First-principles data

Al7Pt4Ca3 in C2/m
functional: DFT (r2SCAN)
adsorption energy of OOH by r2SCAN: 1.70 eV